Li₄GeO₄ (Cmcm, No. 63), Sb dopant on a Ge site, 1 out of 4
functional: PBEsol
net μ_spin per cell: 1 μ_B
largest on-site spin moment: 0.200 μ_B

hafnium zirconium nitride HfZrN₂ (P6̄m2, No. 187)
functional: PBE
elastic tensor component C33: 530.4 GPa
elastic tensor component C44: 121.2 GPa
ν (Hill average): 0.244
longitudinal sound velocity vl (polycrystalline): 6.692 km/s
polycrystalline shear wave velocity: 3.892 km/s
Debye temperature (elastic): 562.9 K

pyrite PdSe₂ (001) surface, 12.4 Å thick film
functional: WC
remark: doubtful: it includes the strain energy of another functional's geometry
surface energy γ: 0.37 J/m^2

Ni-Cu-Al compound NiCuAl (P3m1, No. 156), neutral Ni monovacancy, vs. pure elements, 27 atoms/cell
functional: RPBE
remark: doubtful: it includes the strain energy of another functional's geometry
formation energy E_f: 1.50 eV

NbTi₃C₂Si₂ (Pmm2, No. 25), neutral Ti monovacancy (site 1 of 3), vs. pure elements, 32 atoms/cell
functional: LDA
remark: doubtful: it includes the strain energy of another functional's geometry
formation energy E_f: 3.78 eV

rubidium sodium lithium oxide RbNaLi₂O₂ (Pmn2₁, No. 31), (100) face, 6.9 Å thick film
functional: PBEsol
electron affinity χ: 1.47 eV

Nb2Mo3 (C2/m), (100) surface, 19.4 Å film
functional: PBEsol
surface energy γ: 3.22 J/m^2

zirconium titanium indium nitride ZrTiInN (P6̄m2, No. 187), neutral In monovacancy (next to 6 In and 6 Ti), simulation box of 32 atoms
functional: PBEsol
DOS within ~0.4 eV of EF: 0.569 states/eV per atom